Computed values

When Hf2ZrIn3 in Cmmm is calculated with DFT-r2SCAN, the CIELAB lightness L* is 74, the CIELAB a* is 1, the b* value is 3 and the chroma in the CIE L*a*b* colour space is 3.

When HfTi2Ta in P4/mmm is calculated with DFT-r2SCAN, the per-atom electron population of the occupied Hf(5d) states is 3.1, the occupied Hf 5d band center relative to the Fermi level is -1.36 eV, the per-atom electron population of the occupied Ti(3d) states is 2.9, the occupied Ti 3d band center relative to the Fermi level is -1.14 eV, the per-atom electron population of the occupied Ta(5d) states is 4.2 and the occupied Ta 5d band center relative to the Fermi level is -1.50 eV.

When Hf4Ru3Rh in I4/mmm is calculated with DFT-r2SCAN (remark: metallic, and in good metals electrons carry most of the heat), the bulk-to-shear modulus ratio is 2.42, the compressional wave velocity is 4.78 km/s, the transverse speed of sound is 2.47 km/s, the mean sound speed is 2.76 km/s, the TD is 320 K and the theoretical minimum κL is 0.82 W/m-K.

When Cs2 F7 Np1 in C2/c is calculated with r²SCAN+U, the E_hull is 0.0 meV per atom and the density is 5.69 g/cm3.

When LaMgNiIn3 in Pmma is calculated with DFT-r2SCAN, the ħω_p is 2.50 eV, the root-mean-square Fermi velocity is 4.51 ×10⁵ m/s, the resistivity–mean free path product (ρλ) is 37.5 ×10⁻¹⁶ Ω m², the plasma frequency along the direction where it is lowest is 2.41 eV, the ħω_p (max) is 2.68 eV and the electrical resistivity times electron mean free path (ρ·λ) for transport along the best axis is 33.9 ×10⁻¹⁶ Ω m².

We ran DFT-r2SCAN on Hf3Pd4Ge2Si2 in Immm and found that its CIELAB lightness L* is 75, its CIELAB a* is 2, its b* value is -2 and its chroma in the CIE L*a*b* colour space is 2.

We ran DFT-r2SCAN on In3 Mg2 Rh2 in C2/m and found that its enthalpy of formation is -0.4 eV per atom.

When Cl4 Ti1 in P21/c is calculated with r²SCAN+rVV10, the shear modulus is 5.4 GPa, the Young's modulus E is 13.3 GPa, the Poisson's ratio ν is 0.23, the density is 2.20 g/cm3, the incompressibility K is 8.3 GPa and the universal anisotropy index A^U is 0.07. Experiment gives it a density of 2.06 g/cm³ (solid state).

When K3 O8 Sn1 Tl3 in R-3m is calculated with DFT-r2SCAN, the DOS effective mass md* of the conduction band is 0.36 m_e, the conduction band effective density of states Nc at 300 K is 5.4e+18 cm^-3, the ΔE to next CB is 2.33 eV, the hole eff. mass is 2.2 m_e, the valence-band density-of-states effective mass is 2.5 m_e and the effective density of states in the valence band at 300 K is 9.8e+19 cm^-3.

We ran DFT-HSE06 on BaVF4 in Cmcm and found that its maximum absolute local magnetic moment on V (atomic-sphere integration) is 2.22 μ_B.

When Mo14 V1 Zr1 in Cmmm is calculated with DFT-r2SCAN, the per-atom electron population of the occupied Zr(4d) states is 3.2, the occupied Zr 4d band center relative to the Fermi level is -2.33 eV, the per-atom electron population of the occupied V(3d) states is 3.8, the occupied V 3d band center relative to the Fermi level is -1.74 eV, the per-atom electron population of the occupied Mo(4d) states is 5.2 and the occupied Mo 4d band center relative to the Fermi level is -2.73 eV.

When Ba2 Ga6 Pd1 Pt1 in R-3m is calculated with DFT-r2SCAN, the ε″ (interband, 3 eV) is 13 and the ε″ (interband, 5 eV) is 5.6.

When Li2 O7 P2 Sr1 in R32 is calculated with DFT-r2SCAN, the electron effective mass m* is 0.62 m_e.

When Rb3KW2S8 in P-3m1 is calculated with r²SCAN+rVV10, the DOS effective mass md* of the conduction band is 5.0 m_e, the conduction band effective density of states Nc at 300 K is 2.8e+20 cm^-3, the ΔE to next CB is 0.06 eV, the hole eff. mass is 2.1 m_e, the valence-band density-of-states effective mass is 4.0 m_e and the effective density of states in the valence band at 300 K is 2e+20 cm^-3.

We ran r²SCAN+rVV10 on Al2 Br8 Ca1 in C2/m and found that its V/N is 33 Å3/atom.

When C7H12ClNO6 in P-1 is calculated with r²SCAN+rVV10, the mean atoms-in-molecules (AIM) charge on C is 0.45 e, the mean atoms-in-molecules (AIM) charge on H is 0.51 e, the mean atoms-in-molecules (AIM) charge on O is -1.23 e, the mean atoms-in-molecules (AIM) charge on N is -1.20 e and the mean atoms-in-molecules (AIM) charge on Cl is -0.74 e.

When B12 Np1 in Fm-3m is calculated with DFT-r2SCAN, the V/N is 8 Å3/atom.

When La7Ru4C9 in C2/m is calculated with DFT-r2SCAN, the mean atoms-in-molecules (AIM) charge on La is 1.56 e, the mean atoms-in-molecules (AIM) charge on Ru is -0.16 e and the mean atoms-in-molecules (AIM) charge on C is -1.14 e.

We ran r²SCAN+rVV10 on K2[B(OH)3](C2O4) in Pnma and found that its me*[001] is 2.6 m_e, its electron effective mass along a is 2.9 m_e and its effective electron mass in the b direction is 5.7 m_e.

When B1 Pd1 Pt2 in Cmcm is calculated with DFT-r2SCAN, the ħω_p is 4.95 eV, the root-mean-square Fermi velocity is 5.40 ×10⁵ m/s, the resistivity–mean free path product (ρλ) is 11.9 ×10⁻¹⁶ Ω m², the plasma frequency along the direction where it is lowest is 4.49 eV, the ħω_p (max) is 5.70 eV and the electrical resistivity times electron mean free path (ρ·λ) for transport along the best axis is 9.28 ×10⁻¹⁶ Ω m².

We ran r²SCAN+SOC on Au1 Ge1 S3 Sc1 in Cmcm and found that its bandgap (r2SCAN, SOC included) is 0.73 eV.

We ran DFT-r2SCAN on In2 Pd3 Se2 in R-3m and found that its electronic DOS at the Fermi energy is 0.41 per eV per atom.

We ran DFT-r2SCAN on As1 B2 Mg2 Ni5 in P4/mbm and found that its ε″ (interband, 0.5 eV) is 83, its ε″ (interband, 0.75 eV) is 60, its ε″ (interband, 1 eV) is 44, its ε″ (interband, 1.25 eV) is 26, its ε″ (interband, 1.5 eV) is 17 and its ε″ (interband, 2 eV) is 19.

When Co2 Mn1 N1 Pt1 in P4/mmm is calculated with DFT-r2SCAN, the closest Co–N contact distance is 1.89 angstrom, the closest Mn–N contact distance is 1.99 angstrom and the closest Mn–Pt contact distance is 2.67 angstrom.